PBEsol predicts that Pt8Co (space group I4/mmm, No. 139) has a S-wave velocity of the polycrystalline material of 2.148 km/s and an elastic-constant Debye temperature TD of 293.9 K.